Computed values

crystal  symmetry  method  real dielectric function ε1(633 nm)  imaginary part of the dielectric function at 633 nm
La4AgAuN  Cmcm  r2SCAN  -2.7  16
Sc8GaS4  I4/m  r2SCAN  -0.01  13
W2Ir9Pd  P4/mmm  r2SCAN  -0.44  49
Cu15Au4Ge  P4/mmm  r2SCAN  -12  10
BaIrSi  Cmce  r2SCAN  2.2  8.5
BaAg9In2  R-3m  r2SCAN  -16  10
MgZr5P6  C2/m  r2SCAN  4.1  9.0
ZrNiRhAl  F-43m  r2SCAN  6.2  14
CaZnSi  P63/mmc  r2SCAN  15  26
Sr2HfRuO6  Fm-3m  r2SCAN  3.9  0.07
SrCa2Si6  C2/m  r2SCAN  14  14
SrRhZn3  P4/nmm  r2SCAN  -3.4  23
HfZr2IrCu2Al3  Amm2  r2SCAN  1.3  22
Y4AgTeSe2  P2/m  r2SCAN+rVV10  -1.7  9.4
SrRhCuGe2  I-4m2  r2SCAN  -1.6  5.6
Ir3Zn5  I4/mmm  r2SCAN  -7.5  19